DFT results

Task: estimate the r2SCAN result for SrCaAu2 in P4/mmm.
Answer: plasma frequency 5.94 eV, rms band velocity at the Fermi level 7.30 ×10⁵ m/s, ρ0 × λ 11.0 ×10⁻¹⁶ Ω m², minimum plasma frequency 5.85 eV, Drude plasma energy (maximum over directions) 6.13 eV and ρλ along the most favorable axis 10.9 ×10⁻¹⁶ Ω m²

Q: What does r2SCAN give for orthorhombic TbRhZn in Pnma?
A: The distance between the nearest rhodium and zinc atoms is 2.61 angstrom and the distance between the nearest terbium and rhodium atoms is 2.90 angstrom.

Q: What does r2SCAN give for orthorhombic Sr2LaAu3 in Cmmm (remark: metallic, and in good metals electrons carry most of the heat)?
A: The B/G is 2.38, the P-wave velocity VP is 2.90 km s⁻¹, the transverse wave speed cT is 1.51 km s⁻¹, the Debye sound velocity vD is 1.69 km s⁻¹, the θD is 167 K and the glass limit of κ_lat is 0.36 W m⁻¹ K⁻¹.

Task: estimate the r²SCAN+U result for Mn2(SO4)(OH)2 in C2/c.
Answer: elastic constant C46 3.5 GPa

Q: What does r2SCAN give for cubic TiMnRuGa in F-43m?
A: The plasma frequency is 1.23 eV, the rms band velocity at the Fermi level is 1.45 ×10⁵ m/s and the ρ0 × λ is 50.4 ×10⁻¹⁶ Ω m².

Task: estimate the r2SCAN result for orthorhombic LaMg2Ag in Cmcm.
Answer: lightness (L*) 86, redness (a*) 0.00, b* coordinate in CIELAB colour space 1 and C* 1

Task: estimate the r2SCAN result for rhombohedral Sc8C3ON3 in R-3m.
Answer: reflectance at 450 nm 30 %, reflectance at 550 nm 33 %, reflectance at 633 nm 30 % and reflectance at 650 nm 31 %

Q: What does r2SCAN give for monoclinic K3GdF6 in P2_1/c?
A: The G is 13.4 GPa, the Young's modulus (Y) is 35.3 GPa, the Poisson's ratio ν is 0.32, the mass density is 3.42 g/cm3, the K is 32.5 GPa and the AU is 0.49.

Q: What does r2SCAN give for rhombohedral AgOsF6 in R-3?
A: The per-atom electron population of the occupied Ag(4d) states is 9.9, the barycentre of the filled part of the Ag 4d band referenced to the valence band edge Ev is -0.85 eV, the per-atom electron population of the occupied Os(5d) states is 5.0, the barycentre of the filled part of the Os 5d band referenced to the valence band edge Ev is -4.77 eV, the per-atom electron population of the occupied F(2p) states is 5.5 and the barycentre of the filled part of the F 2p band referenced to the valence band edge Ev is -4.63 eV.

Task: estimate the r²SCAN shifted to the HSE06 gap result for monoclinic Li4Sr3Ge2N6 in C2/m.
Answer: refractive index in the long-wavelength limit 2.19, electronic dielectric constant 4.82, refractive index at 589 nm 2.28, static electronic birefringence 0.074, Δn at 589 nm 0.094 and Abbe number 19

Q: What does r2SCAN give for tetragonal Pd12SnBi3 in P4/mmm?
A: The Pd-4d N(EF) per eV per Pd atom is 0.51, the Sn-5s N(EF) per eV per Sn atom is 0.045, the Sn-5p N(EF) per eV per Sn atom is 0.37, the Bi-6s N(EF) per eV per Bi atom is 0.052 and the Bi-6p N(EF) per eV per Bi atom is 1.01.

Q: What does r2SCAN give for CaPtN in P42/mmc?
A: The lightness (L*) is 69, the redness (a*) is 10, the b* coordinate in CIELAB colour space is 11 and the C* is 15.